Crystal & Space group & Theory & Result \\
\hline
brannerite-type O$_{6}$V$_{2}$Zn & - & r²SCAN with HSE06 band edges & p-type pinning energy E$_{pin}$(p) − E$_{VBM}$ 1.76 eV; n-type doping limit below the CBM 0.70 eV \\
Mo$_{3}$O$_{12}$Y$_{2}$ & P-42$_{1}$m & r²SCAN with HSE06 band edges & p-type pinning energy E$_{pin}$(p) − E$_{VBM}$ 1.77 eV \\